Calculations on substitutional Cr on the Pt site (next to 6 Te) in VPt3Se6Te2 (P-3m1) (1 in 9) with r2SCAN+rVV10 yield a unit-cell edge length a of 3.709 Å, a lattice parameter c of 22.81 Å, a ⟨d⟩ from the doped site to its 6 NNs of 2.681 Å and a lattice volume change on a per-atom basis of 3.269 %.
With rMS-RPBEl, we obtain for the (100) facet of Sr5SSe4 (I4/mmm) (6.5 Å film) (remark: doubtful: it includes the strain energy of another functional's geometry) an E_surf of 0.72 J/m2.
With DFT (r2SCAN), we obtain for substitutional Mo on the Nb site in PtNb2Te6 (C2/m) (1 in 10) a density of states within about 0.4 eV of the Fermi energy of 0.262 states/eV per atom.
Calculations on a neutral H interstitial defect in BaSrGa2Al2 (P4mm) (24-atom cell) with DFT (PBEsol) yield a density of states within about 0.4 eV of the Fermi energy of 0.338 states/eV per atom.